1. O impurity at the fcc Ir Σ9 (114)[1-10] symmetric tilt GB, 0.8 solute atoms per nm²: r²SCAN (remark: this method missed its lab check; a lower structure may exist) strongest-binding-site segregation energy, relative to the most stable site in bulk Ir (negative if bound) -1.52 eV
2. N diffusion along the Ir(111)/O-terminated α-quartz SiO2(0001) coincidence interface, matched at 13:4 surface cells, rotated by 13.9°, SiO2 strained by -0.4% and -0.4%: RPBE (remark: the same calculation in r2SCAN missed its lab check; an idealized interface; some host atoms leave their sites in the lowest form) E_seg relative to the most stable bulk Ir site (negative = bound) -1.89 eV